Within DFT-r2SCAN, WRu2Al8 (C2/m, #12) is found to have an avg. NN distance at the Ru site (11 neighbors) of 2.699 Å.